Computed values

crystal	space group	system	method	remark	result
F-decorated O vacancy near the interface of amorphous Al₂O₃ on amorphous SiO₂	-	0.6 Å into the amorphous Al2O3 from interface 1	HSE06	one site in one model; includes a wider rearrangement of the stack; an unsure charge correction; not checked against measurements	binding energy of F relative to a free F atom (positive if bound), charge state +1 before and after binding 7.51 eV; energy gain on capture of a free F atom (positive if bound), Fermi level at the centre of the a-Al₂O₃ gap 6.82 eV
a free-standing (-101) film of 8 cation layers cut from monoclinic (P21/c) HfO2	-	with 1 H2O taken up on each face per 35 Å² cell	LDA on r2SCAN+rVV10 geometries	not checked against measurements	energy with respect to the bulk monoclinic (P21/c) phase and isolated H₂O at 0 K 213.1 meV per cation
interstitial O in a stack of monoclinic HfO2(001) between TiN(111) electrodes	-	0.9 Å from the electrode's outer plane at interface 1, 6.3×10¹³ per cm²	PBEsol	one site in one model; not checked against measurements	ΔEf at the gate-electrode Fermi level, O₂ molecules as reference -5.13 eV
bare Mo(110) surface	-	C atom (bonded to 2 H, C and Zn, and to Mo of the surface) of intact adsorbed ZnEt2, coverage 0.89 per nm²	PBEsol ΔSCF on r2SCAN+rVV10 geometries	not checked against measurements; at best metastable, as a reacted form is lower	core-level C 1s binding-energy shift (relative to C bonded to 2 H, C and Zn in gaseous ZnEt2, after adding the adsorbate-free surface's work function) -0.97 eV
Ti2N	P42/mnm	Ru migration by the vacancy mechanism, on Ti's site, paired with a vacancy of Ti	r2SCAN	this method missed its lab check	activation energy for diffusion with a frozen-in vacancy concentration 2.30 eV
zinc blende Ga0.75Sc0.25N with B on 16.7% of the cation sites	-	stress-free, one quasi-random Ga28Sc12B8N48 cell	r2SCAN+rVV10	not checked against measurements	relative energy (wurtzite phase = 0) 27.6 meV per formula unit
gas-phase dissociation triaz → (CH3)2CHNN + NiPr	-	parent molecule: the neutral radical of the 1,3-diisopropyltriazenido ligand	r2SCAN-D4//ωB97X-D3(BJ)	not checked against measurements	ΔE_diss(0 K) 1.83 eV
InGaZnO₄ quenched into the amorphous state at 270 K ps⁻¹	-	Zn atom (bonded to 3 O; to 4 O without the defect; 2.33 Å from the defect) at an O vacancy (charge +2; the missing O was bonded to 1 In, 1 Ga and 2 Zn; nearest metals Zn at 1.6 Å, In at 2.3 Å, Zn at 2.3 Å, Ga at 2.7 Å and In at 3.4 Å)	HSE06 on r2SCAN geometries	such values missed their lab check; a learned potential made the glass	⁶⁷Zn quadrupole coupling constant (C_Q) 56.2 MHz
Zn and Zr co-doped wurtzite AlN (16.7% and 16.7% of cation sites, respectively)	-	(0001) film at -3% biaxial strain, one quasi-random Al32Zn8Zr8N48 cell, single domain	PBEsol	not checked against measurements	e33 1.50 C/m2; e31 -0.81 C/m2; e15 -0.61 C/m2; e31,f -1.41 C/m2
rutile TiO₂ with 2 La_Ti and 1 V_O per 8-f.u. cell	-	lowest arrangement found, (110) film at 0% biaxial strain, space group P1, the ideal rutile cell's axes a ≤ b, single domain at 0 K and fixed strain	r2SCAN+rVV10 with PBEsol's Born charges and ε∞	this method missed its lab check; the rutile cell is partly reconstructed; for one orientation of the dopants; undoped rutile TiO2 comes out much too soft	mean static dielectric constant ε0 23.7; static dielectric constant εs normal to the film plane 13.9; static dielectric tensor component εaa 22.7; static permittivity εb 23.4; static dielectric constant along c 25.1
CH₃CH(CH₂)CH₃/θ-CuAl₂(001), Al-terminated surface	-	1.46 nm² cell	RPBE//rev-vdW-DF2	not checked against measurements; lies above a mixture of thinner and denser layers in rev-vdW-DF2	mean reaction energy per adsorbate for forming the adlayer from CH₄(g) and H₂(g), at 2.1 nm⁻² 3.05 eV
the gas-phase dissociative ionization e⁻ + SiClBrI → SiClBr⁺ + I + 2 e⁻	-	-	CCSD(T)//ωB97X-D3(BJ)	not checked against measurements	thermochemical threshold at 0 K 10.76 eV
amorphous TiO₂ surface bearing 4.1 OH groups per nm²	-	tricarbonyl(trimethylenemethane)ruthenium adsorbed on a full inhibitor layer of butylphosphonic acid (bound by BuPO3H2 + OH* → PC4H10O3* + H2O; 3.4 per nm²), 1.46 nm² cell	r2SCAN+rVV10	one patch of a glass that a learned potential made	shortest distance from the molecule's O to an inhibitor's H 2.32 angstrom; elevation of the precursor's Ru above the highest non-hydrogen atom of the undisturbed layer -0.1 angstrom; adsorbate net charge from Bader analysis 0.00 e
formation of Ru(CH₃C(O)CHC(CH₂)O)(acac)* and OH* from Ru(acac)2* and O* on Ru(10-15)	-	acac: acetylacetonate	r2SCAN+rVV10//rev-vdW-DF2	this method puts whole depositions too far uphill	reaction energy with each species adsorbed separately -0.41 eV
BCl₃/fluorinated m-ZrO₂(-111) (18.0 F nm⁻²)	-	coverage 0.75 per nm², intact	RPBE-D3//r2SCAN+rVV10	not checked against measurements; the surface is metastable, as it has a lower form; a bond of the surface opens	E_ads (negative for stable adsorption) 0.43 eV
orthorhombic BCo	Pnma	r2SCAN structure, axes b < c < a	PBEsol + Boltzmann transport with a constant relaxation time	the same calculation in r2SCAN missed its lab check on Hall coefficients for a constant mean free path; it has a gap, or nearly one, in some functional, so may be no metal	ordinary Hall coefficient for B ∥ a and ωcτ ≪ 1 at 295 K (RH < 0 for electrons) -39.0 ×10⁻¹⁰ m³/C; ordinary Hall coefficient R0 at 295 K in a weak field parallel to b (negative for electron-like carriers) -103 ×10⁻¹⁰ m³/C; 295 K low-field ordinary Hall coefficient (B along c, electrons negative, holes positive) -13.2 ×10⁻¹⁰ m³/C; directionally averaged low-field Hall coefficient R0 at T = 295 K -51.8 ×10⁻¹⁰ m³/C
Nb atom inserted into amorphous W₂N	-	relaxed from the largest voids, mean over sites	RPBE on r2SCAN geometries	the same calculation in r2SCAN missed its lab check; a learned potential made the glass; other atoms move most in some hops; the glass settled further at some sites; single hops understate the barrier to diffusion	minimum migration energy for one hop 1.45 eV; E_sol at the TS of the minimum-barrier hop (vs. bulk Nb) 1.09 eV
4H-SiC	P63mc	Al on C's site, on the 2b site with 4 Si neighbours at a mean 1.88 Å, in the growth that favours it most, with chemical potentials relative to the elements of 0 eV for Al and -0.59 eV for C	r2SCAN with HSE06 band edges	a lower state may be missing; not checked against measurements	ΔEf(q = +2) with the Fermi energy at the VBM 4.96 eV; ΔEf(q = +1) with the Fermi energy at the VBM 5.83 eV; ΔEf(q = -1) with the Fermi energy at the VBM 9.33 eV
elementary step Co(C₂H₅)Cl* + H* → CoCl* + C₂H₆* on Co(0001)	-	-	harmonic transition-state theory on RPBE//rev-vdW-DF2	the saddle is only one stage's, and another may be higher; DFT didn't follow the whole path	log10 of the site-normalized forward rate constant in s⁻¹ at unit coverages, 200 °C 8.2; log10 of the site-normalized forward rate constant in s⁻¹ at unit coverages, 300 °C 9.2; log10 of the site-normalized forward rate constant in s⁻¹ at unit coverages, 400 °C 9.9; log10 of the reverse rate constant in s⁻¹ at 300 °C, per site at unit coverages 3.5
Al_Ga with an additional F near the a-SiO₂/a-InGaZnO₄ interface, model 2	-	4.1 Å into the amorphous InGaZnO4 from interface 1	r2SCAN	one site in one model; includes a wider rearrangement of the stack; not checked against measurements	EB, positive when bound, relative to interstitial F 7.0 Å deep in amorphous InGaZnO₄, EF = E_VBM of amorphous InGaZnO₄ -0.02 eV; E_bind (> 0 if bound) relative to interstitial F 7.0 Å into amorphous InGaZnO₄, EF at mid-gap (a-InGaZnO₄) 0.12 eV; binding energy (positive if bound) relative to interstitial F 7.0 Å into the amorphous InGaZnO₄, Fermi level at the CBM of amorphous InGaZnO₄ 0.12 eV
TiN (100), bare	-	reaction [C4H10O3P]* + Ru(chd)(CO)3 → [C4H10O3P]Ru(chd)(CO)2* + CO (Ru(chd)(CO)3 = tricarbonyl(1,3-cyclohexadiene)ruthenium) at a full inhibitor layer of butylphosphonic acid (bound by BuPO3H2 → PC4H10O3* + ½ H2; 5.6 per nm²), 1.78 nm² cell	rev-vdW-DF2//r2SCAN+rVV10	not checked against measurements; from a constrained structure, not a true saddle	transition-state level, with the zero of energy at the separated reactants 8.10 eV
gas-phase reaction TaCl4(OH) → TaCl4 + OH	-	-	a collision-limit estimate on ωB97M(2)//PBE0-D3(BJ)	not checked against measurements	log10 of an upper bound on the high-pressure rate constant in s⁻¹ at 200 °C -28.8; log10 of an upper bound on the high-pressure rate constant in s⁻¹ at 300 °C -20.7; log10 of an upper bound on the high-pressure rate constant in s⁻¹ at 400 °C -15.0
coherent epitaxial Ni film on Ag(111)	-	-	rev-vdW-DF2	the same calculation in r2SCAN+rVV10 missed its lab check on wetting	per-atom energy of deposited monolayer 1 relative to the unstrained bulk metal (negative if the film wets the substrate) 1.11 eV; differential formation energy per atom of monolayer 2 (reference: unstrained bulk metal) 0.31 eV; differential formation energy per atom of monolayer 3 (reference: unstrained bulk metal) 0.45 eV; Δγ = (EML/sub − E_sub − N E_bulk)/A 2.43 J m⁻²; energy per atom to bury the first monolayer beneath the top substrate layer -0.44 eV
bare W(110)	-	reaction Hf(NMe2)4 → C8H23HfN4* + H* (by C-H scission; Hf(NMe2)4 = tetrakis(dimethylamido)hafnium) at a full inhibitor layer of pyridine (bound by pyridine → C5H4N* + ½ H2; 4.7 per nm²), less one molecule per cell,, 1.48 nm² cell	optB88-vdW//r2SCAN+rVV10	not checked against measurements; the inhibitors move aside, over an unknown barrier	transition-state level, with the zero of energy at the separated reactants 0.60 eV; activation barrier relative to the adsorbed state 1.64 eV; increase in TS energy caused by the inhibitor, relative to the uninhibited surface, each at its best site 3.53 eV; energy change of reaction from isolated reactants to adsorbed products 0.29 eV
Al/Co-terminated (110) face of CoAl with one hafnium atom substituted at a top-layer aluminum site	-	-	RPBE on rescaled rev-vdW-DF2 geometries	the same calculation in rev-vdW-DF2 missed its lab check on pure metals	E_sub (Hf replacing Al, solid Hf and Al as references) -0.07 eV; energy of the impurity at this site relative to the same kind of site 4.1 Å deep (negative means more stable here) -0.63 eV
gas-phase dissociative ionization e⁻ + SnCp2 → SnCp⁺ + Cp + 2 e⁻	-	-	ωB97M-V//ωB97X-D3(BJ)	not checked against measurements	thermochemical threshold at 0 K 7.82 eV
gas-phase elimination of atomic chlorine from RhCl(PF₃)⁺ yielding Rh(PF₃)⁺	-	-	ωB97M-V//ωB97X-D3(BJ)	not checked against measurements	ΔE_diss(0 K) 2.17 eV
solid Co(C6H10)(C5H5) (C6H10 has SMILES C=C(C)C(=C)C)	-	molecular crystal, space group P21/c, 4 formula units per primitive cell	r2SCAN+rVV10//rev-vdW-DF2	the same calculation in rev-vdW-DF2 missed its lab check on differences between like compounds	static-lattice sublimation energy 93.8 kJ/mol; sublimation enthalpy ΔH_sub at 298 K 87.7 kJ/mol
amorphous Ta₂O₅ surface bearing 4.7 OH groups per nm²	-	MoCl5 adsorbed on a full inhibitor layer of butylphosphonic acid (bound by BuPO3H2 + OH* → PC4H10O3* + H2O; 4.7 per nm²), 1.27 nm² cell, gas at 10 Pa	transition-state theory on r2SCAN+rVV10	not checked against measurements; one patch of a glass that a learned potential made; the slab has a lower form; with estimated vibrations	log10 θ_mol,eq (fractional, non-reactive) at 400 °C -8.9
amorphous SiOCN with 11% H (modelled as Si40O40N18C10H14)	-	one CH4 molecule, at one cell's bottleneck, in a ring of 9 Si, 2 C, 4 N and 3 O atoms, centred 1.66 Å from the nearest atom of the undisturbed glass, closest contact H to H 1.79 Å	rev-vdW-DF2 on r2SCAN+rVV10 geometries	not checked against measurements; the glass is a bond-switching model	percolation barrier for permeation through the glass, measured from the free gas 1.64 eV; migration energy Em (deepest site to the peak of the lowest-barrier path across the glass) 2.00 eV
amorphous phase of In-Ga-Zn-O with 4:2:3 cation stoichiometry	-	O atom (bonded to 1 In and 2 Ga; 3.44 Å from the defect) at interstitial H (charge -1; as a hydroxyl; nearest metals Zn at 2.5 Å, In at 2.7 Å, In at 2.7 Å, In at 2.9 Å and Ga at 3.1 Å)	LAK on r2SCAN geometries	such values missed their lab check; a learned potential made the glass; it may ionize in a larger cell; metals trap two of the electrons, and in HSE06 such forms are almost never as stable as charge +1	NQCC C_Q for ¹⁷O 4.73 MHz
amorphous Al₂O₃ surface bearing 7.2 OH groups per nm²	-	reaction [C6H6N]* + Mo(PhEt)2 → [C6H6N]Mo(PhEt)* + PhEt (Mo(PhEt)2 = bis(ethylbenzene)molybdenum) at a full inhibitor layer of aniline (bound by aniline + OH* → C6H6N* + H2O; 4.5 per nm²), 1.11 nm² cell	rev-vdW-DF2//r2SCAN+rVV10	not checked against measurements; one patch of a glass that a learned potential made; the slab has a lower form	energy change of reaction from isolated reactants to adsorbed products 1.60 eV; ΔE_rxn (separated reactants → separated products) 2.10 eV